Simulation summary

wz-Al$_{0.83}$Sc$_{0.17}$N with a cation-site Lu concentration of 4.17% (0 GPa, Al$_{38}$Sc$_{8}$Lu$_{2}$N$_{48}$ quasirandom supercell, single configuration) was studied in r²SCAN+rVV10, where its mean Bader charge of Al equals 2.49 e, its mean Bader charge of Lu equals 1.92 e, its mean Bader charge of Sc equals 1.88 e and its mean Bader charge of N equals -2.37 e. Within r²SCAN+rVV10, polar orthorhombic (Pca21) Hf0.5Zr0.5O2 with Al on 6.25% of the cation sites, Sc on 6.25% of the cation sites and compensating vacancies on 3.12% of the O sites (stress-free, one quasi-random Hf14Zr14Al2Sc2O62 cell) (remark: a more distorted form of the stress-free polar phase is lower) is found to have a mean Bader charge of Al of 2.59 e, a mean Bader charge of Hf of 2.72 e, a mean Bader charge of Zr of 2.68 e, a mean Bader charge of Sc of 2.11 e and a mean Bader charge of O of -1.37 e. Within r²SCAN+rVV10, wz-AlN with a cation-site Sc concentration of 8.33% ((0001) thin film under +3% biaxial strain, one quasirandom Al$_{44}$Sc$_{4}$N$_{48}$ supercell) is found to have a mean Bader charge of Al of 2.49 e, a mean Bader charge of Sc of 1.91 e and a mean Bader charge of N of -2.45 e. tetragonal HfO$_{2}$:Al,Nb (P42/nmc, 3.12% Al and 3.12% Nb relative to all cations) (0 GPa, Hf$_{30}$AlNbO$_{64}$ quasirandom supercell, single configuration) was studied in r²SCAN+rVV10, where its mean Bader charge of Al equals 2.59 e, its mean Bader charge of Hf equals 2.74 e, its mean Bader charge of Nb equals 2.86 e and its mean Bader charge of O equals -1.37 e. Al$_{0.67}$Sc$_{0.33}$N in the NaCl (B1) structure with 6.25% hafnium on the metal sites and compensating metal vacancies on 2.08% of them (0 GPa, Al$_{28}$Sc$_{16}$Hf$_{3}$N$_{48}$ quasirandom supercell, single configuration) was studied in r²SCAN+rVV10, where its mean Bader charge of Al equals 2.52 e, its mean Bader charge of Sc equals 1.89 e, its mean Bader charge of Hf equals 2.38 e and its mean Bader charge of N equals -2.25 e. planar-constrained hexagonal h-Al$_{0.75}$Sc$_{0.25}$N with 8.33% of the cations replaced by Ga (wz (0001) in-plane lattice, ε$_{∥}$ = 0%, 1 SQS, Al$_{32}$Sc$_{12}$Ga$_{4}$N$_{48}$) was studied in r²SCAN+rVV10, where its mean Bader charge of Al equals 2.52 e, its mean Bader charge of Ga equals 1.70 e, its mean Bader charge of Sc equals 1.85 e and its mean Bader charge of N equals -2.28 e. Within r²SCAN+rVV10, Al-substituted Pbca HfO$_{2}$ (antipolar orthorhombic), Al/(all cations) = 6.25%, compensating O vacancy site fraction = 1.56% (polar-phase (111) in-plane lattice, ε$_{∥}$ = +1%, this phase in its lowest-energy epitaxial orientation, single quasirandom Hf$_{30}$Al$_{2}$O$_{63}$ supercell) is found to have a mean Bader charge of Al of 2.60 e, a mean Bader charge of Hf of 2.73 e and a mean Bader charge of O of -1.38 e. zinc blende AlN co-doped with 25% Ca and 25% Ti on the cation sites (0 GPa, Al$_{24}$Ca$_{12}$Ti$_{12}$N$_{48}$ quasirandom supercell, single configuration) was studied in r²SCAN+rVV10, where its mean Bader charge of Al equals 2.47 e, its mean Bader charge of Ti equals 2.00 e, its mean Bader charge of Ca equals 1.43 e and its mean Bader charge of N equals -2.09 e. wz-AlN with a cation-site In concentration of 33.3% ((0001) thin film under +1% biaxial strain, one quasirandom Al$_{32}$In$_{16}$N$_{48}$ supercell) was studied in r²SCAN+rVV10, where its mean Bader charge of Al equals 2.49 e, its mean Bader charge of In equals 1.55 e and its mean Bader charge of N equals -2.18 e. Al-substituted Pbca ZrO$_{2}$ (antipolar orthorhombic), Al/(all cations) = 6.25%, compensating O vacancy site fraction = 1.56% (polar-phase (001) in-plane lattice, ε$_{∥}$ = 0%, this phase in its lowest-energy epitaxial orientation, single quasirandom Zr$_{30}$Al$_{2}$O$_{63}$ supercell) was studied in r²SCAN+rVV10, where its mean Bader charge of Al equals 2.59 e, its mean Bader charge of Zr equals 2.69 e and its mean Bader charge of O equals -1.36 e. a random zinc-blende In0.5Al0.5P alloy was studied in r²SCAN, where its mean Bader charge of Al equals 2.20 e, its mean Bader charge of In equals 0.97 e and its mean Bader charge of P equals -1.59 e. oxygen-substituted layered hexagonal Al$_{0.83}$Sc$_{0.17}$N, held flat, with O on 6.25% of anion sites and charge-compensating vacancies on 2.08% of cation sites (0 GPa, Al$_{39}$Sc$_{8}$N$_{45}$O$_{3}$ quasirandom supercell, single configuration) was studied in r²SCAN+rVV10, where its mean Bader charge of Al equals 2.52 e, its mean Bader charge of Sc equals 1.89 e, its mean Bader charge of N equals -2.41 e and its mean Bader charge of O equals -1.71 e. wz-Al$_{0.67}$Sc$_{0.33}$N with a cation-site B concentration of 16.7% ((0001) thin film under 0% biaxial strain, one quasirandom Al$_{24}$Sc$_{16}$B$_{8}$N$_{48}$ supercell) was studied in r²SCAN+rVV10, where its mean Bader charge of Al equals 2.49 e, its mean Bader charge of Sc equals 1.89 e, its mean Bader charge of B equals 2.23 e and its mean Bader charge of N equals -2.25 e. wz-Al$_{0.83}$Sc$_{0.17}$N with a cation-site Y concentration of 12.5% (0 GPa, Al$_{34}$Sc$_{8}$Y$_{6}$N$_{48}$ quasirandom supercell, single configuration) was studied in r²SCAN+rVV10, where its mean Bader charge of Al equals 2.49 e, its mean Bader charge of Y equals 1.96 e, its mean Bader charge of Sc equals 1.88 e and its mean Bader charge of N equals -2.32 e. Within r²SCAN+rVV10, zinc blende AlN co-doped with 16.7% Ca and 16.7% Si on the cation sites (0 GPa, Al$_{32}$Ca$_{8}$Si$_{8}$N$_{48}$ quasirandom supercell, single configuration) is found to have a mean Bader charge of Al of 2.48 e, a mean Bader charge of Si of 3.11 e, a mean Bader charge of Ca of 1.42 e and a mean Bader charge of N of -2.41 e. Within r²SCAN+rVV10, wurtzite-type AlN with magnesium substituted on 12.5% and tin on 12.5% of the cation sites (0 GPa, Al$_{36}$Mg$_{6}$Sn$_{6}$N$_{48}$ quasirandom supercell, single configuration) is found to have a mean Bader charge of Al of 2.50 e, a mean Bader charge of Sn of 2.02 e, a mean Bader charge of Mg of 1.70 e and a mean Bader charge of N of -2.34 e.